formula & space group & system & functional & remark & result & experimental value \\
\hline
Ba4P2Te & I-42d & - & hybrid DFT (HSE06) & - & calculated band gap 1.85 eV & - \\
MgTe & P4$_2$/mnm & - & r²SCAN+rVV10 & - & energy of formation -0.99 eV per atom & MgTe (wurtzite, P63mc): formation enthalpy -209.2 kJ/mol (298 K) \\
Zn$_2$O & Cmc2$_1$ & - & DFT (r2SCAN) & - & density 6.30 g/cm³; energy above competing phases 38 meV/atom; cohesive energy 2.98 eV/atom; states at Fermi level 0.09 per eV per atom & - \\
In$_3$B$_4$ & P-1 & - & DFT (r2SCAN) & - & net moment 0.00 μB per atom & - \\
SrNi$_2$O$_4$ & P2$_1$/m & - & r²SCAN+U & - & largest atomic moment 1.65 μB; magnetisation 0.00 T; lead of parallel spins over the best other order -2 meV per magnetic atom & - \\
Ti$_4$VO$_5$ & C2/m & - & DFT (r2SCAN) & - & bulk modulus 198 GPa & - \\
Zn$_2$MoSiN$_4$ & Pm & - & DFT (r2SCAN) & - & energy of formation -0.56 eV per atom & - \\
LaBN$_2$ & P-1 & - & r²SCAN+rVV10 & - & bulk modulus 132 GPa & - \\
Bi$_2$CrSbS$_6$ & P2$_1$/m & - & r²SCAN+rVV10 & - & volume 23.6 Å³ per atom & - \\
Mo$_5$Si$_2$ & Pmmm & - & DFT (r2SCAN) & - & energy of formation -0.26 eV per atom & - \\
Mo$_9$Ge & P2/m & - & DFT (r2SCAN) & - & net moment 0.00 μB per atom & - \\
Ca$_2$TiF$_6$ & P-3m1 & - & r²SCAN+U & the magnetic order is undecided & largest atomic moment 1.46 μB; magnetisation 0.00 T; lead of parallel spins over the best other order -3 meV per magnetic atom & - \\
PrB$_2$O$_4$Cl & P-1 & - & r²SCAN+rVV10 & - & bulk modulus 87 GPa & - \\
LaRh & P6$_3$/mmc & - & DFT (r2SCAN) & - & density 8.11 g/cm³; cohesive energy 5.50 eV/atom; states at Fermi level 0.322 per eV per atom & - \\
NiPo & P4/nmm & (101) face, spin-paired calculation & r²SCAN+rVV10 & - & surface energy 0.43 J/m² & - \\
SnV$_2$O$_5$ & C2/c & - & r²SCAN+U & - & density 5.57 g/cm³; energy above competing phases 26 meV/atom & - \\